Relaxed structures from a DFT study of the reaction Mo(CH2CHCH2)4* → Mo(CH2CHCH2)3(CH2CHCH)* + H* on Mo(110) precovered with 9.1 NH per nm²

They can include metastable forms and reference structures, such as a clean host or a free molecule. Learned potentials proposed many of the starting structures, and made any amorphous part.

A slab (H16Mo100N16), relaxed in rev-vdW-DF2 with the first 50 atoms held:
132
Lattice="13.6343 0 0 -4.5448 12.8545 0 0 0 27.5" pbc="T T F"
Mo 0 0 6
Mo 2.727 0 6
Mo 5.454 0 6
Mo 8.181 0 6
Mo 10.907 0 6
Mo -0.909 2.571 6
Mo 1.818 2.571 6
Mo 4.545 2.571 6
Mo 7.272 2.571 6
Mo 9.998 2.571 6
Mo -1.818 5.142 6
Mo 0.909 5.142 6
Mo 3.636 5.142 6
Mo 6.363 5.142 6
Mo 9.089 5.142 6
Mo -2.727 7.713 6
Mo 0 7.713 6
Mo 2.727 7.713 6
Mo 5.454 7.713 6
Mo 8.181 7.713 6
Mo -3.636 10.284 6
Mo -0.909 10.284 6
Mo 1.818 10.284 6
Mo 4.545 10.284 6
Mo 7.272 10.284 6
Mo 0.909 1.286 8.226
Mo 3.636 1.286 8.226
Mo 6.363 1.286 8.226
Mo 9.089 1.286 8.226
Mo 11.816 1.286 8.226
Mo 0 3.856 8.226
Mo 2.727 3.856 8.226
Mo 5.454 3.856 8.226
Mo 8.181 3.856 8.226
Mo 10.907 3.856 8.226
Mo -0.909 6.427 8.226
Mo 1.818 6.427 8.226
Mo 4.545 6.427 8.226
Mo 7.272 6.427 8.226
Mo 9.999 6.427 8.226
Mo -1.818 8.998 8.226
Mo 0.909 8.998 8.226
Mo 3.636 8.998 8.226
Mo 6.363 8.998 8.226
Mo 9.089 8.998 8.226
Mo -2.727 11.569 8.226
Mo 0 11.569 8.226
Mo 2.727 11.569 8.226
Mo 5.454 11.569 8.226
Mo 8.181 11.569 8.226
Mo -0.811 2.584 10.446
Mo 9.111 5.143 10.414
Mo -1.79 5.154 10.449
Mo 6.396 5.153 10.445
Mo 5.458 7.712 10.411
Mo 8.145 7.689 10.43
Mo 4.459 10.273 10.446
Mo 7.192 10.269 10.439
Mo 1.903 2.585 10.459
Mo 4.627 2.587 10.466
Mo 7.354 2.588 10.472
Mo 10.086 2.598 10.462
Mo 0.954 5.154 10.463
Mo 3.677 5.166 10.464
Mo -0.044 7.71 10.462
Mo 2.727 7.707 10.457
Mo 10.848 7.704 10.461
Mo -1.001 10.265 10.456
Mo 1.727 10.263 10.462
Mo 9.921 10.257 10.462
Mo -4.532 12.835 10.469
Mo 0.922 12.847 10.463
Mo 3.638 12.849 10.453
Mo 6.364 12.831 10.47
Mo -1.804 12.853 10.456
Mo -0.972 6.422 12.605
Mo 7.24 6.413 12.566
Mo 9.929 6.47 12.632
Mo 3.656 8.937 12.609
Mo 6.277 8.983 12.576
Mo 1.346 1.333 12.706
Mo 4.073 1.274 12.702
Mo 6.795 1.271 12.704
Mo 9.514 1.313 12.686
Mo 12.256 1.354 12.694
Mo 5.566 3.78 12.726
Mo 10.957 3.842 12.694
Mo 8.248 3.877 12.737
Mo 1.76 6.377 12.688
Mo 4.526 6.36 12.668
Mo 0.88 8.996 12.705
Mo 8.889 9.071 12.656
Mo -3.112 11.541 12.693
Mo -0.38 11.489 12.702
Mo 2.41 11.475 12.698
Mo 5.131 11.536 12.681
Mo 7.793 11.578 12.683
Mo 2.862 3.811 12.772
Mo 0.093 3.871 12.777
Mo -1.934 9.008 12.783
N 0.012 0.021 13.745
N 10.936 0.029 13.744
N 3.688 12.819 13.747
N -1.784 12.82 13.759
N 0.958 12.781 13.755
N -2.303 7.262 13.931
N 1.446 2.934 14.033
N 4.204 2.886 14.015
N 6.909 2.905 13.996
N 9.599 2.946 13.97
N 12.303 2.979 13.994
N 0.299 5.61 13.965
N 3.149 5.557 13.968
N -0.469 9.839 14.017
N 2.357 9.789 13.963
N -3.397 9.916 13.99
H 10.917 0.03 14.775
H 13.611 0.021 14.775
H -1.782 12.817 14.79
H 0.961 12.784 14.786
H 3.699 12.829 14.778
H 4.273 2.9 15.04
H 6.95 2.902 15.022
H 9.668 2.908 14.994
H 12.293 2.95 15.021
H 3.175 5.514 14.993
H 0.311 5.62 14.991
H -2.345 7.25 14.957
H 2.349 9.745 14.989
H -0.445 9.844 15.045
H -3.478 9.89 15.014
H 1.486 2.949 15.059
